Calculated properties

| formula | system | functional | remark | result |
|---|---|---|---|---|
| the gas-phase reaction BiH2(OEt) → BiH + EtOH | - | r2SCAN-D4//PBE0-D3(BJ) | not checked against measurements; spin-orbit coupling is treated only roughly | reaction enthalpy at 298 K 7.0 kJ mol⁻¹ |
| gas-phase reaction Nb(CH3O)5 → Nb(CH3O)4 + CH3O | - | r2SCAN+rVV10//PBE0-D3(BJ) | not checked against measurements | reaction enthalpy at 298 K 375.2 kJ mol⁻¹ |
| the gas-phase reaction SiH3(NHtBu) → SiH2 + tBuNH2 | - | CCSD(T)//PBE0-D3(BJ) | not checked against measurements | reaction enthalpy at 298 K 269.4 kJ mol⁻¹ |
| gas-phase reaction InMe2Cl + H2O → InMe2(OH) + HCl | - | PBE0-D3(BJ) | not checked against measurements | reaction enthalpy at 298 K 98.2 kJ mol⁻¹; ΔS_rxn at 298 K and 1 bar 1 J/(mol K) |
| gas-phase oxidative addition Mo(CH2CHCH2)Cp(CO) + H2 → MoH2(CH2CHCH2)Cp(CO) | - | PW6B95-D3(BJ)//ωB97X-D3(BJ) | the same calculation in ωB97M-V missed its lab check on transition metals' reaction enthalpies | enthalpy of reaction at 298 K -85.3 kJ mol⁻¹ |
| gas-phase abstraction Ir(EtCp)(chd) + H → Ir(cyclo[CH2CHCHCHCHCH])(EtCp) + H2 | chd: 1,3-cyclohexadiene | PW6B95-D3(BJ)//ωB97X-D3(BJ) | the same calculation in ωB97M-V missed its lab check on transition metals' reaction enthalpies | enthalpy of reaction at 298 K -64.2 kJ mol⁻¹ |
| gas-phase oxidative addition RhCp + CH3CH2I → Rh(C2H5)CpI | - | PW6B95-D3(BJ)//ωB97X-D3(BJ) | the same calculation in ωB97M-V missed its lab check on transition metals' reaction enthalpies | enthalpy of reaction at 298 K -249.7 kJ mol⁻¹ |
| gas-phase reaction SeH(OtBu) → SeH(OH) + Me2C=CH2 | - | ωB97M-V//PBE0-D3(BJ) | not checked against measurements | reaction enthalpy at 298 K 70.4 kJ mol⁻¹; Gibbs energy change on reaction at 298 K and 1 bar 18 kJ mol⁻¹; Gibbs energy change on reaction at 500 K and 1 bar -18 kJ mol⁻¹; Gibbs energy change on reaction at 700 K and 1 bar -53 kJ mol⁻¹ |